scalar-relativistic PBE0 predicts that an isolated pair of neutral Ni and In atoms (lowest electronic state found, relative to the separate atoms) (remark: not checked against measurements) has an interaction energy (2.2 Å apart) of -1.515 eV.

scalar-relativistic CCSD(T) gives the Ca–Fe pair (neutral atoms, isolated) (lowest potential curve found, separated-atom asymptote set to zero) (remark: not checked against measurements) an interaction energy (0.5 Å apart) of 993.4 eV, an interaction energy (0.6 Å apart) of 532.0 eV, an interaction energy (0.7 Å apart) of 287.5 eV, an interaction energy (0.8 Å apart) of 164.0 eV, an interaction energy (0.9 Å apart) of 98.30 eV and an interaction energy (1 Å apart) of 60.97 eV.

scalar-relativistic r2SCAN predicts that the O–Ti pair (neutral atoms, isolated) (lowest potential curve found, separated-atom asymptote set to zero) (remark: not checked against measurements) has an interaction energy (0.125 Å apart) of 8871.9 eV, an interaction energy (0.15 Å apart) of 6498.7 eV, an interaction energy (0.2 Å apart) of 3766.3 eV, an interaction energy (0.25 Å apart) of 2343.2 eV, an interaction energy (0.3 Å apart) of 1550.3 eV and an interaction energy (0.35 Å apart) of 1082.6 eV.

scalar-relativistic MP2 predicts that the H–Mg pair (neutral atoms, isolated) (lowest potential curve found, separated-atom asymptote set to zero) (remark: not checked against measurements) has an interaction energy (0.25 Å apart) of 199.6 eV, an interaction energy (0.3 Å apart) of 135.0 eV, an interaction energy (0.35 Å apart) of 96.04 eV, an interaction energy (0.4 Å apart) of 71.45 eV, an interaction energy (0.45 Å apart) of 55.20 eV and an interaction energy (0.5 Å apart) of 43.92 eV.

scalar-relativistic PBE0 gives an isolated pair of neutral Ne and Rb atoms (lowest electronic state found, relative to the separate atoms) (remark: not checked against measurements) an interaction energy (3 Å apart) of 0.062 eV.

scalar-relativistic Hartree-Fock gives the Zn–Rh pair (neutral atoms, isolated) (lowest potential curve found, separated-atom asymptote set to zero) (remark: not checked against measurements) an interaction energy (0.3 Å apart) of 8515.1 eV, an interaction energy (0.35 Å apart) of 5717.5 eV, an interaction energy (0.4 Å apart) of 3959.8 eV, an interaction energy (0.45 Å apart) of 2849.4 eV, an interaction energy (0.5 Å apart) of 2079.8 eV and an interaction energy (0.6 Å apart) of 1081.4 eV.

scalar-relativistic LDA gives the Cu–Ir pair (neutral atoms, isolated) (lowest potential curve found, separated-atom asymptote set to zero) (remark: not checked against measurements) an interaction energy (0.8 Å apart) of 430.9 eV and an interaction energy (0.9 Å apart) of 253.8 eV.

scalar-relativistic LDA predicts that an isolated pair of neutral V and Ta atoms (lowest electronic state found, relative to the separate atoms) (remark: not checked against measurements) has an interaction energy (0.7 Å apart) of 631.1 eV, an interaction energy (0.8 Å apart) of 354.6 eV and an interaction energy (0.9 Å apart) of 202.0 eV.

scalar-relativistic ωB97M-V gives the Se–Bi pair (neutral atoms, isolated) (lowest potential curve found, separated-atom asymptote set to zero) (remark: not checked against measurements) an interaction energy (0.8 Å apart) of 645.9 eV, an interaction energy (0.9 Å apart) of 398.3 eV and an interaction energy (1 Å apart) of 249.8 eV.

scalar-relativistic Hartree-Fock gives an isolated pair of neutral Sc and Mn atoms (lowest electronic state found, relative to the separate atoms) (remark: not checked against measurements) an interaction energy (0.2 Å apart) of 9898.4 eV, an interaction energy (0.25 Å apart) of 6153.7 eV, an interaction energy (0.3 Å apart) of 3965.4 eV, an interaction energy (0.35 Å apart) of 2652.6 eV, an interaction energy (0.4 Å apart) of 1849.9 eV and an interaction energy (0.45 Å apart) of 1342.3 eV.

scalar-relativistic LDA predicts that the Mg–Os pair (neutral atoms, isolated) (lowest potential curve found, separated-atom asymptote set to zero) (remark: not checked against measurements; lacks spin-orbit coupling, which matters here) has an interaction energy (1.5 Å apart) of 11.29 eV, an interaction energy (1.6 Å apart) of 7.075 eV, an interaction energy (1.8 Å apart) of 1.955 eV, an interaction energy (2 Å apart) of 0.075 eV, an interaction energy (2.2 Å apart) of -1.082 eV and an interaction energy (2.4 Å apart) of -1.450 eV.

scalar-relativistic PBE0 gives the Na–Au pair (neutral atoms, isolated) (lowest potential curve found, separated-atom asymptote set to zero) (remark: not checked against measurements) an interaction energy (0.25 Å apart) of 8278.8 eV, an interaction energy (0.3 Å apart) of 5299.6 eV, an interaction energy (0.35 Å apart) of 3565.0 eV, an interaction energy (0.4 Å apart) of 2494.5 eV, an interaction energy (0.45 Å apart) of 1788.6 eV and an interaction energy (0.5 Å apart) of 1302.5 eV.